First-principles data

At the DFT-PBEsol level, a Nb₆C₅N(101̄0) slab (#162) (4.6 Å thick film) shows a surface energy of 3.63 J/m².
According to DFT-HSE06, a nanosheet of SnMnSe₄ (#12) (1-layer-thick film) (remark: doubtful: it includes the strain energy of another functional's geometry) has a formation energy of -0.42 eV per atom.
According to DFT-r2SCAN, an Au₂RhY(100) slab (#139) (4.0 Å thick film) (remark: doubtful) has a density of states within about 0.2 eV of the Fermi level of 0.490 states/eV per atom.
According to r2SCAN+D3(BJ)-ATM, neutral Rhᵢ in RhIr₂RuLa₆ (#146) (supercell of 30 atoms) has a density of states within about 0.4 eV of the Fermi level of 0.494 states/eV per atom.
According to DFT-PBEsol, Mo₂V₂C₃ (#12) has a calculated band gap of 0.00 eV.
At the DFT-r2SCAN level, Br substituting for I in CsMgI3 (P63/mmc) (1 in 18) shows a substitution energy of -0.61 eV.
According to DFT-PBEsol, MgCdZn2Se2S2 (Cm) has a volume of 23.0 Å³ per atom.
According to DFT-PBEsol, Al_Si (next to 6 Mo, 3 Si and 1 Ti) in Mo₄Ti₂Si₅ (#15) (1-in-20 replacement) (remark: doubtful: it relaxed to a cell whose proportions differ from the given one's by over 8%) has a substitution energy of 0.59 eV.
According to DFT-r2SCAN, a Cu₂RhBa(112̄0) slab (#166) (6.4 Å thick film) has a surface energy of 1.15 J/m².
According to DFT-HSE06, a thin (110)-oriented layer of CuAuPd₄ (thickness ≈ 12 Å, Cd substituted for the outermost Au) has a work function of 4.84 eV.
At the DFT-PBEsol level, NiRhMg₂Sb₂ (#72) shows a bulk modulus of 85 GPa.
At the PET-MAD-S 1.6 (machine-learned potential) level, La_W in delta-tungsten mononitride (#187) (1-in-18 replacement) shows a substitution energy of -0.61 eV.
At the DFT-r2SCAN level, neutral Pdᵢ in ZnPd₅P (#123) (28-atom supercell, referenced to the pure elements) shows a formation energy of 2.18 eV.
According to DFT-HSE06, the (100) surface of Fr5AuBr4 (I4/mmm) (10.3 Å film) has a mean distance to the nearest neighbour of 3.615 Å, a distance between the film's outermost nuclei of 7.902 Å and a shortest distance between two atoms of 3.601 Å.
According to DFT (LDA), MgCs₂I₄ (#139) has a calculated band gap of 2.46 eV.
According to DFT-HSE06, Sn₄Ru₄Sr₃ (#217) has a bulk modulus of 90 GPa.
According to DFT-HSE06, neutral Biᵢ in BiSrLi (#62) (24-atom supercell, referenced to the pure elements) (remark: doubtful: it includes the strain energy of another functional's geometry) has a formation energy of 2.54 eV.
According to r2SCAN+SOC, the (110) surface of Ti3MoCu2 (P4/mmm) (6.7 Å film) has a work function of 4.38 eV.
At the DFT-r2SCAN level, a Cu₂Ru₃TaTi₄(112̄0) slab (#160) (6.5 Å thick film) shows a calculated band gap of 0.00 eV.
At the DFT-PBEsol level, Zn_Al (site 2 of 2) in Al₄Ga₃N₇ (#166) (dopant: Zn, 25%) (remark: doubtful) shows a net spin moment of the cell of 0.381 μB and a largest spin moment on one atom of 0.147 μB.
At the DFT-HSE06 level, Pb_Pt in moncheite (platinum ditelluride) (1-in-9 replacement) shows a density of states within about 0.4 eV of the Fermi level of 0.306 states/eV per atom.
According to DFT-PBEsol, the (110) surface of ScIrBi (F-43m) (6.8 Å film) has a density of states within about 0.2 eV of the Fermi level of 0.960 states/eV per atom.
At the DFT-HSE06 level, a V₃B₃C(001) slab (#63) (5.9 Å thick film) (remark: doubtful: it includes the strain energy of another functional's geometry) shows a surface energy of 3.73 J/m².
At the DFT-PBEsol level, neutral V_Si (site 3 of 6) in SnSi₃C₂Ge₂ (#6) (32-atom supercell, referenced to the pure elements) shows a formation energy of 0.38 eV.
According to DFT-HSE06, a HgNa₂K₂As₂(0001) slab (#166) (9.4 Å thick film) has a calculated smallest direct gap of 1.244 eV.
At the DFT-r2SCAN level, F substituting for O (4-fold site) in Cu2ZnSiO4 (C2/m) (1 in 16) shows a substitution energy of 1.01 eV.
At the PET-MAD-S 1.6 (machine-learned potential) level, neutral As_Te (3-fold site) in As₁₀Te₃ (#166) (As-rich environment, 52 atoms per supercell) (remark: doubtful: it includes the strain energy of another functional's geometry) shows a formation energy of 0.35 eV.
At the DFT (LDA) level, Hg₂ZnCo₃Zr₃ (#38) shows a density of states within about 0.4 eV of the Fermi level of 0.852 states/eV per atom, a spin polarisation near the Fermi level of -0.99 % and a largest spin moment on one atom of 0.115 μB.
According to DFT-PBEsol, neutral V_K in KSO₄ (#2) (supercell of 24 atoms) has a net spin moment of the cell of 1.001 μB and a largest spin moment on one atom of 0.274 μB.
According to HSE03, the (001) surface of CoPd2 (C2/m) (11.9 Å film) has a calculated band gap of 0.00 eV.
At the MGGAC level, an InSbTe₂(112̄0) slab (#160) (10.7 Å thick film) shows an electron affinity of 4.20 eV.
At the DFT-HSE06 level, a Co₃RuLa₂(101̄0) slab (#194) (4.4 Å thick film) shows a calculated band gap of 0.00 eV.